Simulation summary

Within r2SCAN, Sm3Cu4Ge4 (space group Immm) is found to have an average net Bader charge per Sm atom of 1.51 e, an average net Bader charge per Cu atom of -0.22 e and an average net Bader charge per Ge atom of -0.92 e. Within r2SCAN, BaBe₂F₈K₂ (space group #166) is found to have an average net Bader charge per K atom of 0.90 e, an average net Bader charge per Ba atom of 1.75 e, an average net Bader charge per Be atom of 1.78 e and an average net Bader charge per F atom of -0.89 e. BNiV (space group #63) was studied in r2SCAN, where its average net Bader charge per V atom equals 1.26 e, its average net Bader charge per Ni atom equals -0.39 e and its average net Bader charge per B atom equals -0.88 e. L12 scandium trialuminide (space group #221) was studied in r2SCAN, where its average net Bader charge per Sc atom equals 1.26 e and its average net Bader charge per Al atom equals -0.42 e. Br₆In₂K₃Na (space group #12) was studied in r²SCAN+rVV10, where its average net Bader charge per K atom equals 0.84 e, its average net Bader charge per Na atom equals 0.89 e, its average net Bader charge per In atom equals 0.71 e and its average net Bader charge per Br atom equals -0.80 e. C₃KN₅O₄ (space group #14) was studied in r2SCAN, where its average net Bader charge per K atom equals 0.90 e, its average net Bader charge per C atom equals 0.74 e, its average net Bader charge per O atom equals -0.50 e and its average net Bader charge per N atom equals -0.23 e. TaVPt14 (space group P4/mmm) was studied in r2SCAN, where its average net Bader charge per Ta atom equals 1.89 e, its average net Bader charge per V atom equals 1.45 e and its average net Bader charge per Pt atom equals -0.24 e. D024 HfPd₃ (space group #194) was studied in r2SCAN, where its average net Bader charge per Hf atom equals 1.86 e and its average net Bader charge per Pd atom equals -0.62 e.